Simulation summary

According to PBEsol+DMFT, the neutral $\mathrm{V_{O}}$ defect (1-fold site) in trigonal cobalt rhenium oxide (CoRe$_{2}$O$_{8}$) (P$\bar{3}$) (33-atom cell) has a largest lasting moment of a d shell in the paramagnet of 2.787 μB and a largest instantaneous moment of a d shell of 2.840 μB.
At the PBEsol+DMFT level, the $\mathrm{Nb_{In}}$ defect in corundum-type In$_{2}$S$_{3}$ (1 in 12) shows a largest lasting moment of a d shell in the paramagnet of 1.121 μB and a largest instantaneous moment of a d shell of 1.944 μB.
According to PBEsol+DMFT, the $\mathrm{Co_{Ni}}$ defect in rhombohedral barium nickel oxide (Ba$_{3}$NiO$_{4}$) (R$\bar{3}$c) (1 in 4) has a largest lasting moment of a d shell in the paramagnet of 2.838 μB and a largest instantaneous moment of a d shell of 2.889 μB.
According to PBEsol+DMFT, the $\mathrm{Ti_{Mg}}$ defect in orthorhombic magnesium aluminum oxide (MgAl$_{2}$O$_{4}$) (Cmcm) (1 in 6) has a largest lasting moment of a d shell in the paramagnet of 1.911 μB and a largest instantaneous moment of a d shell of 2.022 μB.
At the PBEsol+DMFT level, In substituting for Ti in B2 TiCo (Pm-3m) (1 in 16) shows a largest lasting moment of a d shell in the paramagnet of 0.558 μB and a largest instantaneous moment of a d shell of 1.624 μB.
At the PBEsol+DMFT level, the (100) surface plane of tetragonal strontium manganese carbide (SrMn$_{2}$C$_{2}$) (I4/mmm) (3.5 Å film) shows a largest lasting moment of a d shell in the paramagnet of 1.261 μB, a largest instantaneous moment of a d shell of 2.206 μB and a mass enhancement of the quasiparticles of 2.520.
At the PBEsol+DMFT level, the tetragonal Cr-Mn-Al compound CrMn$_{2}$Al (110) surface (P4/mmm) (8.0 Å film) shows a largest lasting moment of a d shell in the paramagnet of 1.745 μB, a largest instantaneous moment of a d shell of 2.614 μB and a mass enhancement of the quasiparticles of 2.624.
At the PBEsol+DMFT level, orthorhombic Ir-Ni-Ag compound IrNi$_{6}$Ag$_{5}$ (Immm) shows a largest lasting moment of a d shell in the paramagnet of 0.408 μB, a largest instantaneous moment of a d shell of 1.025 μB and a mass enhancement of the quasiparticles of 2.270.